With r2SCAN+rVV10//rev-vdW-DF2, we obtain for the elementary step CHCHC(O)CCHC* + O* → CCHC(O)CCHC* + OH* on Mo(110) (remark: the same calculation in rev-vdW-DF2 missed its lab check) an activation barrier with respect to the separately adsorbed reactants of 1.61 eV.

With RPBE//rev-vdW-DF2, we obtain for the reaction step from RhCl(CO)₂* and AlH₂* to Rh(CO)₂* and AlH₂Cl* on the Rh(111) facet (remark: a bond is so stretched that an adsorbate may be little more than its pieces; the barrier may be far too high, as the path may not begin at the reactant's lowest pose; only an estimate, as no saddle converged; further bonds break past the saddle) an activation barrier with respect to the separately adsorbed reactants of 0.58 eV.

With optB88-vdW//rev-vdW-DF2, we obtain for the elementary step CH₃NC(CH₃)NCH₂* + O* → CH₃NC(CH₃)NCH* + OH* on Ni(111) (remark: the same calculation in rev-vdW-DF2 missed its lab check) an activation barrier with respect to the separately adsorbed reactants of 1.32 eV.

With rev-vdW-DF2, we obtain for Al(CH₃)₂Cl₂* + Ir(CO)₃* → Ir(CH₃)(CO)₃* + Al(CH₃)Cl₂* on IrAl(110) (Al/Ir termination) (remark: this method missed its lab check; further bonds break past the saddle) an activation barrier with respect to the separately adsorbed reactants of 1.33 eV.

Calculations on the elementary step CH₃N(CH₃)CH₂C(CH₃)O* + O* → CH₃N(CH₃)CH₂C(CH₂)O* + OH* on Cu(111) with optB88-vdW//rev-vdW-DF2 (remark: the same calculation in rev-vdW-DF2 missed its lab check; a lower minimum lies just before the saddle) yield an activation barrier with respect to the separately adsorbed reactants of 0.18 eV.

Calculations on the reaction Ru(Cp)* + H* → Ru* + CpH* on Ru(10-15) with optB88-vdW//rev-vdW-DF2 (remark: the same calculation in rev-vdW-DF2 missed its lab check; the saddle is only one stage's, and another may be higher; the barrier may be far too high, as the path may not begin at the reactant's lowest pose; DFT didn't follow the whole path) yield an activation barrier with respect to the separately adsorbed reactants of 1.64 eV.

With rev-vdW-DF2, we obtain for the reaction WCl6* + AlH2* → WCl5* + AlH2Cl* on W(110) (remark: this method missed its lab check; only an estimate, as no saddle converged) an activation barrier with respect to the separately adsorbed reactants of 0.36 eV.

With optB88-vdW//rev-vdW-DF2, we obtain for the reaction cyclo[CCH(O)CH2CH2CCHCH2CH2]* + O* → cyclo[CCH(O)CH2CH2CCHCH2CH]* + OH* on Ir(111) (remark: the same calculation in rev-vdW-DF2 missed its lab check) an activation barrier with respect to the separately adsorbed reactants of 1.02 eV.

With r2SCAN+rVV10//rev-vdW-DF2, we obtain for AlH₃Cl* + NiCl* → AlH₂Cl* + NiHCl* on NiAl(110) (Al/Ni termination) (remark: the same calculation in rev-vdW-DF2 missed its lab check) an activation barrier with respect to the separately adsorbed reactants of 0.35 eV.

With optB88-vdW//rev-vdW-DF2, we obtain for the reaction Ta(N(CH3)2)3N* + H* → Ta(N(CH3)2)2N* + HN(CH3)2* on N-terminated ε-TaN(10-11) (remark: the same calculation in rev-vdW-DF2 missed its lab check; a lower path, on which other bonds change too, may exist) an activation barrier with respect to the separately adsorbed reactants of 2.27 eV.

Calculations on the step MoO(OH)Br₂* + H* → MoOBr₂* + H₂O* on Mo₃Si(110) with Si termination with optB88-vdW//rev-vdW-DF2 (remark: the same calculation in rev-vdW-DF2 missed its lab check) yield an activation barrier with respect to the separately adsorbed reactants of 1.55 eV.

Calculations on the reaction Ti(N(CH3)2)3(Cp)* + H* → Ti(N(CH3)2)2(Cp)* + HN(CH3)2* on Al-terminated γ-TiAl(110) with r2SCAN+rVV10//rev-vdW-DF2 (remark: the same calculation in rev-vdW-DF2 missed its lab check; only an estimate, as no saddle converged; the slab's lower magnetic state isn't used) yield an activation barrier with respect to the separately adsorbed reactants of 1.35 eV.

Calculations on the surface reaction H₂* + Cl* → HCl* + H* on the Si-terminated NiSi₂(111) surface with rev-vdW-DF2 (remark: this method missed its lab check) yield an activation barrier with respect to the separately adsorbed reactants of 1.22 eV.

Calculations on TiBr₄* + AlCl₂* → AlBrCl₂* + TiBr₃* on Al₃Ti(110) (Al termination) with rev-vdW-DF2 (remark: this method missed its lab check; the program warned about an electronic state) yield an activation barrier with respect to the separately adsorbed reactants of 0.25 eV.

With r2SCAN+rVV10//rev-vdW-DF2, we obtain for the reaction TiCpCl3* + SiCl3* → TiCpCl2* + SiCl4* on Si-terminated C54-TiSi2(111) (remark: the same calculation in rev-vdW-DF2 missed its lab check; DFT didn't follow the whole path; further bonds break past the saddle) an activation barrier with respect to the separately adsorbed reactants of 0.71 eV.

Calculations on Al(CH₃)₂Cl₂* + Rh(CO)₂* → Rh(CH₃)(CO)₂* + Al(CH₃)Cl₂* on RhAl(110) (Al/Rh termination) with RPBE//rev-vdW-DF2 (remark: the saddle is only one stage's, and another may be higher; DFT didn't follow the whole path; the saddle is mainly another motion than the bond's breaking) yield an activation barrier with respect to the separately adsorbed reactants of 0.94 eV.